Calculated properties

HfNbO4 in P21/m, monoclinic; GGA-PBEsol; density of states within about 0.4 eV of the Fermi level: 0.351 states/eV per atom
In4NI in P3m1, trigonal; LDA; density of states within about 0.4 eV of the Fermi level: 0.352 states/eV per atom
InB2N3 in P-6m2, hexagonal; r2SCAN+rVV10; density of states within about 0.4 eV of the Fermi level: 0.301 states/eV per atom
VMnZn in Ama2, orthorhombic; r²SCAN; density of states within about 0.4 eV of the Fermi level: 0.746 states/eV per atom